DFT results

ordered VSi0.5Ge0.5 (P21); rMGGAC (remark: doubtful: the run may have ended in a false, metastable or unconverged electronic or spin state); density of states N(E) averaged over approximately EF ± 0.4 eV 0.550 states/eV per atom
θ-Al2Cu; OFR2; density of states N(E) averaged over approximately EF ± 0.4 eV 0.320 states/eV per atom
KTiF2BrCl (I4/mmm); MS-PBEl; density of states N(E) averaged over approximately EF ± 0.4 eV 0.343 states/eV per atom; near-EF spin polarization 99.94 %; largest atomic spin magnetic moment 0.971 Bohr magnetons
LaNb2Ir2 (Fmmm); HSE06 hybrid DFT; density of states N(E) averaged over approximately EF ± 0.4 eV 0.504 states/eV per atom; frequency of the highest optical mode at Γ in the computed cell 288.7 cm⁻¹